DFT results

1. NiCl₂(101̄4) facet, reaction Ni* + 2 Cl* + 2 PEt3(g) → Ni vacancy + NiCl2(PEt3)2(g) at a top Ni atom (originally bonded to 5 Cl), periodic surface cell, 1.44 nm² in area: r²SCAN+rVV10 (remark: not checked against measurements; another spin state is close in energy) overall reaction energy per atom removed -0.11 eV
2. reactant complex of the gas-phase reaction CoCp(CO) + Si(NH2)(OSiH3)3 → CoH(NHSi(OSiH3)3)Cp(CO), triplet; second reactant: a molecular model of an amino group on oxide; surface modeled: silicon oxynitride: r²SCAN-D4//ωB97X-D3(BJ) (remark: not checked against measurements) enthalpy at 298 K relative to the separated reactants -54.8 kJ/mol
3. amorphous WO₃ with an OH density of 4.1 nm⁻², as a model of native W oxide, reaction O-H* + HfCl4 → O-HfCl3* + HCl at a full inhibitor layer of acetic acid (bound by AcOH + OH* → C2H3O2* + H2O; 3.4 per nm²), 1.46 nm² of surface per supercell: rev-vdW-DF2//r²SCAN+rVV10 (remark: not checked against measurements; one patch of a glass that a learned potential made) reaction energy (from the separated reactants to the adsorbed products) -0.47 eV, reaction energy (from the separated reactants to the separated products) -0.17 eV
4. rutile TiO2 with 2 Sc for Ti and 1 O vacancy in 8 formula units, lowest arrangement found, (101) film clamped to the lattice of IrO2, space group P1: r²SCAN+rVV10 (remark: not checked against measurements) calculated band gap 2.7 eV
5. amorphous SiOCN with 11 at.% H (Si₄₀O₄₀N₁₈C₁₀H₁₄ model), one H2 molecule, bottleneck of a single cell, ring of 9 Si + 6 N + 3 O, center 1.67 Å from nearest unperturbed host atom, min. contact H–H 1.83 Å: r²SCAN+rVV10 (remark: not checked against measurements; the glass is a bond-switching model) barrier to permeation (highest point of the easiest path through the glass, relative to the free gas) 0.23 eV, barrier to diffusion (highest point of the easiest path through the glass, relative to the lowest site) 0.37 eV, zero-point correction to the barrier to permeation 0.13 eV
6. hydroxyl-covered (0001) face of alpha-Al₂O₃ with 15.3 bridged OH groups/nm², band of the symmetric Al-O stretch of O bonded to two Al and Hf (mixed with the Hf-O stretch of O bonded to two Al and Hf; skeletal bend at Al bonded to six O; one mode per cell) at the reacting site after the step O-H* + Hf(OMe)4 → O-Hf(OMe)3* + MeOH, computational cell 1.4 nm² in area: rev-vdW-DF2 (remark: not checked against measurements; the product may have lower forms; less sure, as it couples to atoms that were held) infrared intensity (per cell, field normal to the surface) 130 km/mol
7. polar orthorhombic (Pca21) Hf0.5Zr0.5O2 with Ce on 12.5% of the cation sites, (111) film at +2% biaxial strain, one quasi-random Hf14Zr14Ce4O64 cell: DFT-PBEsol (remark: not checked against measurements) mean static permittivity (at fixed strain) 29.9, static permittivity normal to the film (at fixed strain) 28.1, mean optical permittivity 5.66, static permittivity along the long axis a (at fixed strain) 24.9, static permittivity along b (at fixed strain) 32.2, static permittivity along the polar axis c (at fixed strain) 32.7
8. monoclinic (P21/c) ZrO2 with Mg on 3.12% of the cation sites and compensating vacancies on 1.56% of the O sites, clamped to the polar phase's (001) plane at -1% biaxial strain, in its own lowest orientation, one quasi-random Zr31MgO63 cell: DFT (r2SCAN) (remark: not checked against measurements) mean static permittivity (at fixed strain) 19.1, static permittivity normal to the film (at fixed strain, with its long axis along the film's normal and its twofold axis in the film's plane) 16.4, mean optical permittivity 4.80, lowest principal static permittivity (at fixed strain) 16.1, middle principal static permittivity (at fixed strain) 20.4, highest principal static permittivity (at fixed strain) 20.8
9. interstitial F in a stack of orthorhombic Hf0.5Zr0.5O2 between TiN(111) electrodes with 5.6 more O per nm², separation of 2.4 Å from the electrode's top atomic plane facing interface 1, areal concentration 6.3×10¹³ cm⁻²: DFT-PBEsol (remark: one site in one model) number of Bader electrons that the electrode gains from the defect -0.33, Bader charge of the F atom -0.78 e
10. Si3Ge (P-4m2) with Sb on 2.08% of the Si sites (7.5×10²⁰ cm⁻³), ordered alloy, periodic array of neutral dopants, site beside 2 Si and 2 Ge, at the undoped r2SCAN lattice, site symmetry mm2, no spin-orbit coupling: DFT (r2SCAN) (remark: not checked against measurements; another form is close in energy, and other methods may prefer it) shift of the valence band edge on doping (aligned at the host's cores) -0.043 eV, spectral weight kept by the valence band edge 99 %, share of the valence band edge on Sb 2.8 %, shift of the conduction band edge on doping (aligned at the host's cores) -0.052 eV, spectral weight kept by the conduction band edge 99 %, share of the conduction band edge on Sb 3.4 %
11. the aqueous cleavage of the Ti-O bond of TiF3-OTi(OH)3 (a cluster model of TiO2) by HF, 3 further explicit waters, etchant at 1 mol/L, a path on which the metal first binds the new group: ωB97M-V/SMD//B3LYP-D4 (remark: this method missed its lab check; includes the metal's uptake of water; the metal may hold too few waters; forms with a further bridge, which can be much lower, were left out) electronic energy of the reactant complex relative to the separated reactants -78.1 kJ/mol, electronic energy of the first transition state relative to the separated reactants (Ti-F forms and 2 H transfers) -62.6 kJ/mol, electronic energy of the intermediate relative to the separated reactants (with the bond whole and a new group other than water on the metal) -138.0 kJ/mol, electronic energy of the product complex relative to the separated reactants -117.0 kJ/mol
12. Σ15 (5-12)[11-2] symmetric tilt grain boundary in fcc Rh: DFT (r2SCAN) shortest Rh-Rh distance 2.33 Å
13. α-cristobalite SiO₂(101) surface with 4.9 NH₂/nm², band of the rock of CH3 bonded to C (the 2nd highest in wavenumber of 4 such; 3 modes per cell) at the reacting site after the step N-H* + Hf(NEtMe)4 → N-Hf(NEtMe)3* + HNEtMe, computational cell 1.6 nm² in area: DFT-PBEsol (remark: not checked against measurements; one of several forms of this termination; the product may have lower forms; rough, from few k-points) infrared intensity (per cell, summed over both in-plane directions) 16 km/mol
14. a-InGaZnO (In:Ga:Zn = 2:3:1), O atom (bonded to 2 In and 2 Ga; 3.76 Å from the defect) at an O vacancy holding one H (charge +1; as H on metal; the missing O was bonded to 2 In and 1 Ga; nearest metals Ga at 1.7 Å, In at 2.1 Å, In at 3.3 Å, In at 3.5 Å and Ga at 3.6 Å): HSE06 on r²SCAN geometries (remark: such values missed their lab check; a learned potential made the glass; the sign means little, as η is near 1) quadrupole coupling C_Q of ¹⁷O -2.46 MHz
15. P21/c monoclinic phase of ZrO₂ with Ce dopants occupying 6.25% of cation sites, cell and ions relaxed to zero stress, single Zr₃₀Ce₂O₆₄ SQS cell: DFT-PBEsol (remark: not checked against measurements) mean optical permittivity 5.44
16. the reaction TiSi2(s) + SiCl4(g) → 3 Si(s) + TiCl4(g): r²SCAN+rVV10//rev-vdW-DF2 (remark: this method missed its lab check, putting depositions too far uphill) electronic reaction energy -0.23 eV, reaction free energy with each gas at 1 bar (200 °C) -0.30 eV, reaction free energy with each gas at 1 bar (300 °C) -0.32 eV, reaction free energy with each gas at 1 bar (400 °C) -0.34 eV
17. GaK (space group Pnma, No. 62), r2SCAN-relaxed structure, b < c < a: PBEsol + Boltzmann transport with a constant relaxation time (remark: the same calculation in r2SCAN missed its lab check on Hall coefficients for a constant mean free path; the mean Hall coefficient's sign depends on the scattering that is assumed; may not be converged; so anisotropic that a polycrystal's value can lie far from the mean) ordinary weak-field Hall coefficient at 295 K (negative if electron-like) (field along a) 21.1 ×10⁻¹⁰ m³/C, ordinary weak-field Hall coefficient at 295 K (negative if electron-like) (field along b) -176 ×10⁻¹⁰ m³/C, ordinary weak-field Hall coefficient at 295 K (negative if electron-like) (field along c) 15.1 ×10⁻¹⁰ m³/C, ordinary weak-field Hall coefficient at 295 K (negative if electron-like) (averaged over directions) -46.5 ×10⁻¹⁰ m³/C
18. NTa (space group P6̄2m, No. 189), Ta diffusion via vacancies, diffusion of the material's own atoms: optB86b-vdW on r²SCAN geometries (remark: not checked against measurements; activation energies built on it missed their lab check) migration barrier (within the (001) plane) 3.42 eV, upper bound on the migration barrier (in all three dimensions) 4.02 eV
19. gas-phase reaction MoCpEt(CO)3 → MoCpEt(CO)2 + CO: CCSD(T)//PBE0-D3(BJ) bond dissociation enthalpy at 298 K 91.9 kJ/mol
20. oxygen vacancy near the a-HfO₂/a-In₃GaZn₂O₈ interface, a-In₃GaZn₂O₈ side, 6.6 Å from interface 2, local coordination 1 Ga + 1 In + 1 Zn: DFT (r2SCAN) (remark: one site in one model; a metastable level in HSE06; the glass itself may hold the carrier; the defect moves or rebonds away from this site; a nearby site is lower; a lower state of another sort isn't counted; not converged with the cell's size; a lower structure may be missing; the same calculation in HSE06 missed its lab check) transition level above valence band of amorphous In3GaZn2O8 (+2/+1) 1.12 eV
21. h-BN, N-site Si (Si_N): DD-RSH-CAM (remark: a charge may not be stable; this method missed its lab check) transition level above valence band (-1/-2) 6.46 eV, transition level below conduction band (-1/-2) 0.27 eV
22. gaseous Sb(OH)3⁺, doublet, cation of: trihydroxoantimony: ωB97X-D3(BJ) Sb-O distance (center to ligand) 1.892 Å, O-Sb-O angle 104 degrees
23. Ba-doped tetragonal (P42/nmc) HfO₂ with Ba on 3.12% of cation sites and compensating vacancies on 1.56% of O sites, coherent with the (111) plane of the polar phase at -1% biaxial strain, in its own most stable orientation, one SQS supercell (Hf₃₁BaO₆₃): r²SCAN+rVV10 (remark: this method missed its lab check; the tetragonal cell is distorted, and is tetragonal only on average) energy relative to the polar Pca21 film 51.4 meV per formula unit
24. [Cu(H₂O)₆]²⁺ + C₆H₅O⁻ = [Cu(C₆H₅O)(H₂O)₅]⁺ + H₂O (aqueous), ligand, in any protonation state: phenolate: r²SCAN-D4/SMD//B3LYP-D4 with 12 explicit outer waters (remark: the same calculation in ωB97M-V/SMD missed its lab check; the method's mean absolute error on like measurements is 1.9 log units) log10 of the binding constant at 25 °C 4.8